First-principles data

At the r2SCAN level, the (001) Fe2PdAl3 surface (space group P4/mmm, No. 123) (Al termination above Fe, Al and Fe) shows an E_vac − E_F of 3.29 eV.
According to r2SCAN, the (131) Mg5CdS6 surface (space group C2/m, No. 12) (Mg5CdS6 termination above Mg5CdS6, from the bulk band edges) has an IP of 5.36 eV.
According to r2SCAN+rVV10 with HSE06 band edges, a magnesium-on-aluminum substitution in Sr3AlAs3 (space group Cmce, No. 64) (optimal growth conditions for forming the defect) (remark: further charges may be stable) has a defect formation energy at the valence band maximum (q = 0) of 0.91 eV and a defect formation energy at the valence band maximum (q = -1) of 1.13 eV.
At the r2SCAN level, diffusion of aluminum-site germanium via aluminum vacancies in AlN (q = -2) (remark: this method missed its lab check) shows a migration energy within the (0 0 1) plane of 2.49 eV.